Computed values

[PET-OMat-S (machine-learned potential)] ZrTiSi4 [Amm2]: mean atomic volume = 16 Å^3/atom
[PBEsol] IrRh7 [No. 225]: enthalpy of formation = 0.0 eV/atom